At the HSE06 level, the (0 1 0) face of Sr-Ag-In-Ga compound SrAg2InGa (Imm2, No. 44) (4.5 Å thin film) shows a density of states within about 0.2 eV of the Fermi level of 0.460 states/eV per atom.
According to HSE06, a Sn dopant on a vanadium site in rhombohedral vanadium sesquioxide (1 of 16 replaced) has a substitution energy of 4.17 eV.
At the HSE06 level, a neutral vacant Ba site (12-fold site) in barium niobium sulfide (Ba3Nb2S7) (I4/mmm, No. 139) (24-atom host supercell) (remark: doubtful: the average over energy may be far from the value at the Fermi level itself, and can even change the other way) shows a density of states within about 0.4 eV of the Fermi level of 0.207 states/eV per atom.
According to rev-vdW-DF2, neutral Cu in an interstitial position in strontium calcium lead telluride (SrCaPb2Te4) (P2/m, No. 10) (32-atom host supercell) has a computed widest gap near the Fermi level of 1.307 eV and a computed gap between filled and empty levels of 0.000 eV.